Calculated properties

Calculations on Ba2SbAsO7 (space group Imma) with r2SCAN meta-GGA yield a mean As–neighbor distance (6 nearest neighbors) of 1.880 Å.
Calculations on the potassium lithium bismuth arsenide K2Li4BiAs (space group Pmm2) with HSE06 hybrid DFT yield a mean As–neighbor distance (6 nearest neighbors) of 2.646 Å.
With DFT (PBEsol), we obtain for the magnesium tin bismuth arsenide Mg2Sn4Bi3As (space group Cm) a mean As–neighbor distance (6 nearest neighbors) of 2.931 Å and a mean Bi–neighbor distance (6 nearest neighbors) of 3.161 Å.
With r2SCAN meta-GGA, we obtain for SnSb2As (space group Pmm2) a mean As–neighbor distance (6 nearest neighbors) of 3.059 Å.
Calculations on MgHfAsP (space group P2/m) with r2SCAN meta-GGA yield a mean As–neighbor distance (6 nearest neighbors) of 2.698 Å and a mean P–neighbor distance (6 nearest neighbors) of 2.699 Å.
Calculations on La6AsP2Sb3 (space group C2/m) with r2SCAN meta-GGA yield a mean As–neighbor distance (6 nearest neighbors) of 3.115 Å and a mean P–neighbor distance (6 nearest neighbors) of 3.081 Å.